{"formula": "Ca₅Bi₃F", "sg": "I4/mcm, #140", "case": "F_{Bi} defect, 8h position, fractional coordinates 0.34, 0.84, 0", "xc": "DFT-HSE06", "remark": "further charges may be stable", "trap level Et − Ev (0/2+) [eV]": 0.29, "trap depth Ec − Et (0/2+) [eV]": 0.14}
{"formula": "ZrRhSb", "sg": "F-43m", "case": "N on Sb's site", "xc": "r2SCAN with HSE06 band edges", "trap level Et − Ev (4−/3−) [eV]": 1.26, "trap depth Ec − Et (4−/3−) [eV]": 0.28}